First-principles data

Q: What does PBEsol give for Ba3MgO (Pm-3m, #221)?
A: The lowest q = 0 optical phonon frequency ν_opt (minus sign if imaginary) is 44.54 1/cm.